Calculated properties

At the PET-MAD-S 1.6 (machine-learned potential) level, monoclinic MgHgCd$_6$S$_4$Se$_4$ [Pm, monoclinic] shows a transverse speed of sound in a polycrystal of 1.699 km/s and an elastic Debye temperature of 190.5 K.
According to PET-OMat-S (machine-learned potential), tetragonal Ga$_4$PBi$_2$Sb [P-42m, tetragonal] has a transverse speed of sound in a polycrystal of 2.034 km/s and an elastic Debye temperature of 218.5 K.
At the SevenNet-0 (machine-learned potential) level, Ca4Mg4SiGe3 [I4mm] shows a transverse speed of sound in a polycrystal of 2.405 km/s and an elastic Debye temperature of 279.8 K.
According to PBEsol, monoclinic Cd$_3$ZnTe$_3$Se [Cm, monoclinic] has a transverse speed of sound in a polycrystal of 1.698 km/s and an elastic Debye temperature of 181.2 K.
At the PBEsol level, orthorhombic HfSnZnN [Cmcm, orthorhombic] shows a transverse speed of sound in a polycrystal of 1.684 km/s and an elastic Debye temperature of 214.5 K.
At the r2SCAN level, tetragonal Ga$_4$PBiSb$_2$ [P-42m, tetragonal] shows a transverse speed of sound in a polycrystal of 2.441 km/s and an elastic Debye temperature of 268.1 K.
According to PET-OMat-S (machine-learned potential), tetragonal Zr$_4$Pd$_2$BiSb$_5$ [I-42m, tetragonal] has a transverse speed of sound in a polycrystal of 1.867 km/s and an elastic Debye temperature of 219.7 K.
At the r2SCAN level, PdPt2Al [P4/mmm] shows a transverse speed of sound in a polycrystal of 2.336 km/s and an elastic Debye temperature of 319.1 K.
At the Stillinger-Weber (force field) level, orthorhombic Hg$_6$ZnCd$_5$Se$_4$Te$_8$ [Fmm2, orthorhombic] shows a transverse speed of sound in a polycrystal of 1.650 km/s and an elastic Debye temperature of 174.7 K.
According to PET-OMat-S (machine-learned potential), tetragonal Mn$_4$VFeGe$_2$N$_2$ [I422, tetragonal] has a transverse speed of sound in a polycrystal of 2.972 km/s and an elastic Debye temperature of 439.2 K.
At the PBEsol level, monoclinic In$_5$N$_2$As$_2$Sb [Cm, monoclinic] shows a transverse speed of sound in a polycrystal of 2.059 km/s and an elastic Debye temperature of 241.4 K.
At the PET-OMAD-S (machine-learned potential) level, triclinic CdHg$_5$S$_2$Se$_4$ [P1, triclinic] shows a transverse speed of sound in a polycrystal of 1.359 km/s and an elastic Debye temperature of 151.3 K.